Simulation summary

A neutral Zn vacancy (8-fold site) in MgY3Zn4 (R-3m) (32-atom cell) was studied in DFT-r2SCAN, where its average nearest-neighbor outward relaxation at the defect site equals -0.037 Å and its largest host-atom relaxation distance equals 0.206 Å. AlW4 (I4/m) was studied in HISS, where its density of states within about 0.4 eV of the Fermi energy equals 0.327 states/eV per atom. Neutral Hf on the Nb site (HfNb) in Hf3NbC2Si2 (P3m1) (relative to the pure elements, supercell of 32 atoms) was studied in OFR2, where its energy of formation equals -0.53 eV. Within DFT-PBEsol, the (001) surface plane of Hf5NbRu6 (Immm) (13.6 Å thick) is found to have a work function of 4.33 eV. A freestanding sheet of ordered PtS1.25Te0.75 (Pm) (1-layer-thick film) was studied in DFT (LDA) (remark: doubtful), where its ionization energy equals 5.15 eV. Within DFT-r2SCAN, Ta2Pd (P4/nmm) is found to have a density of states within about 0.2 eV of the Fermi energy of 0.784 states/eV per atom. The (110) surface plane of ordered LiBr0.5I0.5 (I-42d) (10.7 Å thick) was studied in DFT-PBEsol, where its γ_surf equals 0.17 J/m^2. Ta2Nb2Ir (Fmmm) was studied in rMS-RPBEl, where its density of states within about 0.4 eV of the Fermi energy equals 0.666 states/eV per atom. Within HSEsol, the (100) surface plane of CaZnGa3 (I4mm) (4.1 Å thick) is found to have a calculated E_g of 0.00 eV. Ga replacing Fe (GaFe) in Li2FeBr4 (Cmmm) (1/4 substitution) was studied in DFT-HSE06, where its cell length a equals 7.835 Å, its lattice parameter b equals 10.99 Å, its length of lattice vector c equals 3.865 Å, its avg. dopant–NN distance (6 neighbors) equals 2.746 Å and its ΔV/V (per-atom volumes) equals 0.835 %. Within DFT-r2SCAN, the (100) surface of K2CdSbH (P21/m) (14.1 Å film) is found to have a conduction band minimum below the vacuum level of 0.93 eV. A neutral Si vacancy (site 2 of 4) in SnSi4C (Imm2) (30-atom cell, from the pure elements) was studied in PET-MAD-S 1.6 (machine-learned potential), where its energy of formation equals 0.25 eV. Within r2SCAN+rVV10, Zr replacing Al (ZrAl) in chalcopyrite silver aluminium diselenide (1/10 substitution) is found to have a net magnetic moment of the simulation cell (spin only) of 1 Bohr magnetons and a largest local spin magnetic moment μ_spin of 0.598 Bohr magnetons. A neutral Sc self-interstitial (Sc_i) in Sc6C2PSe3 (P-1) (36-atom supercell) was studied in DFT-PBEsol, where its density of states within about 0.4 eV of the Fermi energy equals 0.348 states/eV per atom. Within DFT-HSE06, Mn substituting for Ag in AgInSe2 (R-3m) (25% Mn) (remark: doubtful: the moment doesn't fit the electron count, so bands are partly filled on this k-mesh) is found to have a calculated energy gap between occupied and unoccupied states of 0.000 eV, a net magnetic moment of the simulation cell (spin only) of 5 Bohr magnetons and a largest local spin magnetic moment μ_spin of 4.689 Bohr magnetons. The (010) surface of Li2TeS3 (P21/c) (5.7 Å film) was studied in DFT (LDA), where its ionization energy equals 4.85 eV. The (100) surface plane of MnCo5Zn2 (I4/mmm) (6.0 Å thick) was studied in DFT-r2SCAN, where its γ_surf equals 2.05 J/m^2. Within DFT-r2SCAN, Lu replacing Ba (LuBa) in BaCaNi2Si2 (P4mm) (1/4 substitution) is found to have a cell length a of 3.971 Å, a length of lattice vector c of 8.265 Å, an avg. dopant–NN distance (8 neighbors) of 2.900 Å and a ΔV/V (per-atom volumes) of -6.636 %. The (311) surface of Cr (Im-3m) (8.9 Å film) was studied in r2SCAN+rVV10, where its γ_surf equals 4.24 J/m^2. When Cr (bcc, Im-3m) is measured, the mean surface energy is 2.2 J/m². A freestanding sheet of niobium(IV) sulfide (P-6m2) (1-layer-thick film) was studied in PET-OMat-S (machine-learned potential) (remark: doubtful: it includes the strain energy of another functional's geometry), where its formation enthalpy equals -1.02 eV atom⁻¹. Within DFT-r2SCAN, the (100) surface plane of Ba3Ge4 (Immm) (4.2 Å thick) is found to have an avg. NN distance r_NN of 2.877 Å, a film thickness measured between the outermost atomic centers of 2.772 Å and a minimum distance between any two atoms of 2.400 Å. Within DFT-HSE06, the (110) surface plane of Cs2CrF6 (Fm-3m) (6.3 Å thick) is found to have a net magnetic moment μ of 0.22 μB/atom. Be2SnSiSb4 (I-4) was studied in MS1 (remark: doubtful: the gap is so narrow that the bands may be inverted), where its electron effective mass m* equals 0.26 mₑ. BaNbAs (P4/nmm) was studied in rev-vdW-DF2, where its density of states within about 0.4 eV of the Fermi energy equals 0.456 states/eV per atom.